Computed values

OH-terminated SiO2(101) (α-cristobalite, single silanols, 4.9 OH nm⁻²), etch step (*O)2SiF2 + CH2F2(g) → (*O)SiF3 + *OCH2F (CH2F2 breaking the Si-O back bond; once the site has reacted with 1 HF), 1.63 nm² cell by r²SCAN+rVV10 (remark: charges from the smooth valence density) => total QTAIM charge of the gas-derived atoms at the transition state -0.05 e, sum of the Bader charges of the atoms from the gas phase (products adsorbed) -0.24 e